Calculated properties

formula; symmetry; system; method; result
Y₃NiIn₂Ga₃; P-62m, no. 189; -; r2SCAN; "a-axis lattice constant 7.131 Å; lattice constant c 4.328 Å; mass density 6.658 g/cm3; average nearest-neighbor distance ⟨dNN⟩ 2.741 Å; shortest interatomic distance 2.689 Å"
CsCl-type VRu; -; Pt_V defect, 1 in every 16 substituted; r2SCAN; "a-axis lattice constant 2.996 Å; average of the 8 shortest interatomic distances from the doping site 2.755 Å; per-atom volume change ΔV/V0 0.983 %"
ScCu9Ga2; C2/m; Cd substituting for Ga, 1 in 6; r2SCAN; "a-axis lattice constant 8.420 Å; lattice parameter b 4.863 Å; lattice constant c 8.348 Å; average of the 16 shortest interatomic distances from the doping site 2.923 Å; per-atom volume change ΔV/V0 0.868 %"
Ga₄AlAs₅; I-4m2, no. 119; Te_As defect (site 1 of 3), 1 in every 15 substituted; r2SCAN; "a-axis lattice constant 4.040 Å; lattice constant c 28.59 Å; average of the 4 shortest interatomic distances from the doping site 2.702 Å; per-atom volume change ΔV/V0 2.455 %"